{"compound": "α-cristobalite SiO2(101) with 4.9 single silanols per nm²", "system": "band of the C-C stretch of CH3 bonded to C (mixed with the rock of CH3 bonded to C; the higher in wavenumber of 2 such; one mode per cell) at the reacting site after the step O-HfCl3* + iPrOH → O-HfCl2(OiPr)* + HCl (earlier: HfCl4 binds at O-H and loses Cl as HCl), 1.6 nm² cell", "method": "DFT-PBEsol", "remark": "not checked against measurements; another conformer than in r2SCAN+rVV10; the product may have lower forms", "infrared intensity per cell for polarization perpendicular to the surface [km/mol]": 3.8}